Simulation summary

At the r²SCAN level, K1 P1 Pd2 (No. 129) shows a magnetic moment per atom of 0.00 μB per atom.
According to r²SCAN, Ba2 Mn2 P4 Sn1 (No. 115) has a largest atom-resolved magnetic moment of 3.69 μ_B, a magnetization of 0.00 T and an energy by which FM order is favored over the best competing order of -518 meV per magnetic atom.
According to r²SCAN+rVV10, Cu1 Nb1 S3 (No. 12) has an E_form of -0.85 eV/atom.
At the r²SCAN level, K2CdO2 (Pbcn) shows a magnetic moment per atom of 0.00 μB per atom.
According to r²SCAN, Ag1 O3 Ru1 (No. 148) has an E_form of -0.80 eV/atom.
According to r²SCAN+rVV10, Ag2HfSe3 (C2/m) has a mass per unit volume of 7.94 g/cm^3, an energy relative to the most stable decomposition products of 87 meV per atom and a cohesive energy of 4.27 eV/atom.
At the r²SCAN+U level, Co1 F6 K2 Zn1 (No. 123) shows a mean atomic volume of 13.3 Å3/atom.
At the r²SCAN level, Fe2 Se3 (No. 63) shows a magnetic moment per atom of 0.00 μB per atom.